First-principles data

compound & space group & functional & result \\
\hline
TaNbO4 & Cmmm & DFT (PBE) & average DOS within approximately ±0.2 eV of the Fermi level 0.475 states/eV per atom \\
In$_{2}$LiRu & Fm$\bar{3}$m & DFT (PBEsol) & average DOS within approximately ±0.2 eV of the Fermi level 0.493 states/eV per atom; average v$_{F}$ 6.457 10⁵ m/s \\